marcasite-type RuTe2, Te-site N (N(Te)) / r2SCAN with HSE06 band edges (remark: further charges may be stable) / trap level E_t − E_v (+/-): 0.72 eV / trap depth E_c − E_t (+/-): 0.36 eV
Sr2ScSbO6 [P21/c], W on Sb's site / r2SCAN with HSE06 band edges (remark: further charges may be stable) / no-phonon line energy for hole trapping by the defect in charge state 0: 4.03 eV / reorganization energy for hole capture by the q = 0 defect: 1.03 eV / average phonon energy for hole capture in charge state 0: 88 meV / Huang–Rhys factor S (lower bound, hole capture, q = 0): 11.7 / classical activation energy for non-radiative capture of a hole by the defect with charge 0: 2.19 eV / luminescence peak if a centre of charge 0 captures a hole radiatively: 3.00 eV
GeSe2O6 [P2_1/c, #14], O-site Cl (Cl(O)), 4e site, x = 0.29, y = 0.71, z = 0.59, in the growth limit that most favours the defect / r2SCAN with HSE06 band edges / formation energy with the Fermi level at midgap: 2.48 eV
Ga2BaSi2O8 [C2/c, #15], Ga-site Mg (Mg(Ga)), 8f (0.13, 0.43, 0.89) / r2SCAN with HSE06 band edges (remark: further charges may be stable) / no. of unpaired e⁻ (charge 0): 1 / no. of unpaired e⁻ (charge -1): 0.00
Al3Ba3As5 [R-3c, #167], As-site O (O(As)), 18e site, x = 0.63, y = 0, z = 0.25, in the growth limit that most favours the defect / r2SCAN+rVV10 with HSE06 band edges / formation energy with the Fermi level at midgap: 1.12 eV
In2SbAs [P-4m2], dilute Al solute / r2SCAN+rVV10 (remark: it replaces In; with a chemical potential of -0.4 eV for the replaced atom) / enthalpy of solution from the pure element: -0.60 eV
Mn3CoAl4 [P4/mmm], (100) surface, ending in half a plane of Al over Mn3Co / r2SCAN / directionally averaged tensile surface stress: 1.7 N/m
Nb3Sc11O24 [P1, #1], Nb-site W (W(Nb)), 1a position with (x, y, z) = (0.61, 0.08, 0.78) / r2SCAN with HSE06 band edges (remark: further charges may be stable) / luminescence band width at 300 K for capture of a hole by the defect with charge 0: 0.63 eV
Mo0.95Pt0.05S2 [R3m, #160], chemically disordered alloy / r2SCAN+rVV10 / mean atomic volume: 18 Å^3/atom
GdOBr [P4/nmm, #129], neutral vacant Gd site (Va(Gd)), Gd-rich conditions / r2SCAN+rVV10 / E_form: 13.4 eV
scheelite-type TcKO4(101) slab [I4_1/a, #88], top layer K, then O, from the bulk band edges / HSE06 / ionisation energy: 7.7 eV
Pt0.952W0.048Se2 [P-3m1], random alloy / r2SCAN+rVV10 / mean atomic volume: 21 Å^3/atom
CaSr5Te6(10-1) slab [C2/m, #12], top layer CaSr5Te6, then CaSr5Te6 / r2SCAN+rVV10 / surface energy σ: 0.4 J m⁻²
VTaO5 [P2_1/c, #14], Ta-site Co (Co(Ta)), 4e site, x = 0.06, y = 0.25, z = 0.36, in the growth limit that most favours the defect / r2SCAN with HSE06 band edges / formation energy with the Fermi level at midgap: 2.72 eV
PtI3 [C2/c], I vacancy, site 8f at 0.13 0.43 0.14, in equilibrium with the phases into which the crystal would decompose / r2SCAN+rVV10 with HSE06 band edges / formation energy at the VBM for charge state +1: 0.60 eV / formation energy at the VBM for charge state 0: 0.80 eV / formation energy at the VBM for charge state -1: 1.60 eV
rutile GeO2 [P42/mnm], Sb on Ge's site next to a vacancy of O / HSE06 (remark: shallow levels aren't counted) / highest stable q: 3 e / lowest stable charge state: 1 e
Mn2WB4 [Immm, #71], neutral vacant B site (Va(B)), 4i site at (0, 0, 0.43), B-rich conditions / r2SCAN / E_f (unrelaxed): 0.01 eV / change in total magnetic moment: 1.5 μB
antifluorite Rb2Se(111) slab, top layer Rb, then Se, from the bulk band edges / r2SCAN+rVV10 / ionisation energy: 3.2 eV
NiEr2As2(0001) slab [P6_3/mmc, #194], top layer NiAs, then Er / r2SCAN / E_vac − E_F: 5.3 eV
GeSiS3(110) slab [P2_1/c, #14], top layer Ge, then 2 S / r2SCAN+rVV10 / unoccupied surface-state depth (E_c − E_ss): 0.30 eV / directionally averaged tensile surface stress: 0.1 N/m
BaTe3 [P-421m], N on Te's site, site 4e at 0.2 0.7 0.5 / r2SCAN+rVV10 with HSE06 band edges / no. of unpaired e⁻ (charge +1): 0.00 / no. of unpaired e⁻ (charge 0): 1 / no. of unpaired e⁻ (charge -1): 0.00
Sn3TeSe8 [R-3m, #166], Sn-on-Te antisite (Sn(Te)), at the chemical potential limit most favorable to the defect / r2SCAN+rVV10 with HSE06 band edges (remark: further charges may be stable; Its formation energy is below zero at every Fermi level, so either the crystal takes up this defect in bulk, or a competing phase that would limit it isn't listed) / formation energy with the Fermi level at midgap: -0.12 eV
Ni5SiS2 [I4/mmm, #139] / r2SCAN+rVV10 / lattice strain on going from bulk to free-standing monolayer: 0.0 % / repeat distance per layer in the bulk: 8.50 Å / nearest atom-pair distance across the interlayer gap: 3.48 Å
monoclinic HfO2 [P2_1/c, #14], pair made of Hf-site Lu and a vacant O site (Lu(Hf)–Va(O)) / r2SCAN / E_bind (Lu(Hf)^{-} + Va(O)^{2+} -> (Lu(Hf)-Va(O))^{+}, positive if bound): 0.74 eV / E_bind (Lu(Hf)^{-} + Va(O)^{+} -> (Lu(Hf)-Va(O))^{0}, positive if bound): 0.48 eV / E_bind (Lu(Hf)^{-} + Va(O)^{0} -> (Lu(Hf)-Va(O))^{-}, positive if bound): 0.00 eV / E_bind (Lu(Hf)^{-} + Va(O)^{-} -> (Lu(Hf)-Va(O))^{2-}, positive if bound): -0.28 eV
sulvanite-type VCu3Te4, Cu self-interstitial (Cu(i)) / r2SCAN+rVV10 with HSE06 band edges / no-phonon line energy for hole trapping by the defect in charge state 0: 0.70 eV / reorganization energy for hole capture by the q = 0 defect: 0.04 eV / luminescence peak if a centre of charge 0 captures a hole radiatively: 0.66 eV / luminescence band width at 300 K for capture of a hole by the defect with charge 0: 0.11 eV
ZnSe, Co diffusing interstitially, q = +1, unpaired electrons: 2 / r2SCAN / ΔE_m for 3D migration: 0.53 eV
Fe2GeO4 [I4_1/a, #88] / r2SCAN+U / formation energy: -1.7 eV/atom
Pt7Mn(100) slab [Fm-3m, #225], top layer MnPt3, then 4 Pt / r2SCAN / E_vac − E_F: 5.2 eV
Sn2Na2S3 [Cm, #8] / r2SCAN+rVV10 / formation energy: -0.9 eV/atom
SnSc2MnO6(01-12) slab [R3, #146], top layer 2 O, then Mn, from the bulk band edges / HSE06 / electron affinity: 2.2 eV
C3H4KN7O [P21] / HSE06 / calculated monolayer bandgap E_g: 5.20 eV
Ga3ZnON3 [P1, #1], vacant N site (Va(N)), 1a position, fractional coordinates 0.15, 0.33, 0.44, equilibrated with the crystal's decomposition phases / r2SCAN with HSE06 band edges (remark: further charges may be stable) / formation energy with the Fermi level at midgap: 1.34 eV